Calculated properties

formula & system & functional & result \\
\hline
first intermediate of Hf–O bond scission in Hf(OH)3-OHf(OH)3 (HfO2 cluster model) by aqueous HF2⁻ & 6 further explicit waters, etchant at 1 mol/L, a path on which the metal first binds the new group; at this point: with the bond whole and a new group other than water on the metal & ωB97M-V/SMD//B3LYP-D4 & Wiberg bond index of the Hf–O bond to the leaving group 0.47; central Hf atomic charge (IAO) 1.74 e; IAO partial charge of the leaving oxygen atom -0.82 e; Wiberg bond order of the new Hf–F bond 0.62 \\
second transition state for Hf–O bond breaking in HfO2 wet etching by aqueous F⁻ (cluster model Hf(OH)3-OHf(OH)3) & 2 further explicit waters, etchant at 1 mol/L, a path on which the metal first binds the new group; at this point: H transfer & ωB97M-V/SMD//B3LYP-D4 & Wiberg bond index of the Hf–O bond to the leaving group 0.40; central Hf atomic charge (IAO) 1.74 e; IAO partial charge of the leaving oxygen atom -0.87 e \\
third transition state in the aqueous cleavage of the Hf-O bond of Hf(OSiH3)2(OH)-OSiH3 (a cluster model of a silicate of Hf) by H2O2 (keeping its O-O bond) & 3 further explicit waters, etchant at 1 mol/L, a path on which the metal first binds the new group; at this point: Hf-O breaks & ωB97M-V/SMD//B3LYP-D4 & Wiberg bond index of the Hf–O bond to the leaving group 0.09; central Hf atomic charge (IAO) 1.69 e; IAO partial charge of the leaving oxygen atom -0.87 e \\
second transition state (TS2) on the pathway in which HF2⁻ attacks Hf(OH)3-OHf(OH)3 (a cluster representing HfO2) in water and breaks its Hf–O bond & 3 further explicit waters, etchant at 1 mol/L, a path on which the metal first binds the new group; at this point: Hf-F forms & ωB97M-V/SMD//B3LYP-D4 & Wiberg bond index of the Hf–O bond to the leaving group 0.45; central Hf atomic charge (IAO) 1.75 e; IAO partial charge of the leaving oxygen atom -0.84 e; Hf-F Wiberg bond order (forming bond) 0.10 \\